Simulation summary

a mean-field microkinetic model on optB88-vdW//rev-vdW-DF2 (worse than guessing on published processes) gives a thermal ALD recipe for PtSi (pulse order: PtCl2(CO)2, SiH2Cl2) on PtSi(011) with Si surface termination (b < a < c cell) (doses: 10 Pa for 2 s then 100 Pa for 10 s, with 5 s purges) (remark: this model missed its lab check; growth from the precursor alone may be false; the model has no sink for the precursor's carbon, so any that stays limits growth; some by-products' volatility is assumed; saturation is unsure, as dense layers rebuild the surface; no growth of PtSi, with solid C favoured; that may be false, as this functional puts deposition too far uphill; not yet steady) a net Pt growth per cycle (200 °C) of 0.040 atoms/nm² and a net Si growth per cycle (200 °C) of 0.020 atoms/nm².